Task: estimate the vdW-DF2 result for CH2 precursor or reactant on an unpassivated cubic TaN (100) surface, distorted (molecularly adsorbed at 0.65 per nm²) (remark: the thin slab distorts; the surface is metastable, as it has a lower form).
Answer: shortest bond from adsorbate C to surface Ta 2.25 angstrom